DFT results

AgAs2AuCa2 (#187) by hybrid DFT (HSE06) (remark: doubtful: it includes the strain energy of another functional's geometry) => energy of formation -0.89 eV/atom
AlAs6BGa4 (#156) by hybrid DFT (HSE06) => energy of formation -0.32 eV/atom
In5AlP4Sb2 (Pm) by PET-OMAD-S (machine-learned potential) => energy of formation -0.15 eV/atom
Hf4Fe3Pt (Pmmm) by mBEEF (remark: doubtful: it includes the strain energy of another functional's geometry) => energy of formation -0.54 eV/atom